Simulation summary

crystal; space group; functional; remark; formation energy per atom [eV/atom]
Ga2Se2Te; I41md; r2SCAN+D3(BJ)-ATM; doubtful: it includes the strain energy of another functional's geometry; -0.6
CaSc2Te3; P-3m1, no. 164; r2SCAN; -; -1.5